DFT results

Formula  System  Method  Remark  Result
methylated silica glass (SiCOH) with three Si atoms for every two methyl groups (simulation cell Si27C18O45H54)  reaction Si-O + NH3 → Si-NH2 + H-O of one molecule with one Si-O bond, at one 1.63 Å bond picked for a low transition state, with the attacked Si bonded to 4 O, and the leaving O to 2 Si at an angle of 126° to the bond  transition-state theory on r2SCAN+rVV10  not checked against measurements; the glass is a bond-switching model; no tunnelling or back reaction  log₁₀ A (pre-exponential factor A in s⁻¹, with zero-point correction, 900 °C) 10.5
amorphous SiCN:H dielectric whose H atomic fraction is 39% (represented by Si36N22C28H54)  reaction Si-H + H2S → Si-SH + H2 of one molecule with one Si-H bond, at one 1.5 Å bond picked for a low product, with the attacked Si bonded to 1 H, 1 N and 2 C, and the leaving H to 1 Si  transition-state theory on r2SCAN+rVV10  not checked against measurements; the glass is a bond-switching model; no tunnelling or back reaction  log₁₀ A (pre-exponential factor A in s⁻¹, with zero-point correction, 900 °C) 11.3
hydrogenated amorphous silicon carbide (SiC:H) with 42% H (modelled as Si40C44H60)  reaction Si-CH3 + NH3 → Si-NH2 + CH4 of one molecule with one Si-CH3 bond, at one 1.87 Å bond picked for a low transition state, with the attacked Si bonded to 1 H and 3 C, and the leaving C to 3 H and 1 Si at angles of 107°, 112° and 114° to the bond  transition-state theory on r2SCAN+rVV10  not checked against measurements; the glass is a bond-switching model; no tunnelling or back reaction  log₁₀ A (pre-exponential factor A in s⁻¹, with zero-point correction, 25 °C) 14.0; log10(k/s⁻¹) at 400 °C, with the molecule already next to the bond -1.0; log10 of the rate in s⁻¹, normalized per bond, at the equilibrium gas loading for 1 bar and 400 °C -7.5; log₁₀ A (pre-exponential factor A in s⁻¹, with zero-point correction, 400 °C) 13.0; log10(k/s⁻¹) at 900 °C, with the molecule already next to the bond 4.6; log10 of the rate in s⁻¹, normalized per bond, at the equilibrium gas loading for 1 bar and 900 °C -1.6
organosilicate glass (SiCOH) with one methyl group to each Si (modelled as Si22C22O33H66)  reaction Si-CH3 + H2O → Si-OH + CH4 of one molecule with one Si-CH3 bond, at one 1.83 Å bond picked for a low product, with the attacked Si bonded to 3 O and 1 C, and the leaving C to 3 H and 1 Si at angles of 108°, 111° and 113° to the bond  transition-state theory on r2SCAN+rVV10  not checked against measurements; the glass is a bond-switching model; no tunnelling or back reaction  log₁₀ A (pre-exponential factor A in s⁻¹, with zero-point correction, 25 °C) 14.9; log10(k/s⁻¹) at 400 °C, with the molecule already next to the bond -1.4; log10 of the rate in s⁻¹, normalized per bond, at the equilibrium gas loading for 1 bar and 400 °C -8.9; log₁₀ A (pre-exponential factor A in s⁻¹, with zero-point correction, 400 °C) 13.6; log10(k/s⁻¹) at 900 °C, with the molecule already next to the bond 4.6; log10 of the rate in s⁻¹, normalized per bond, at the equilibrium gas loading for 1 bar and 900 °C -2.9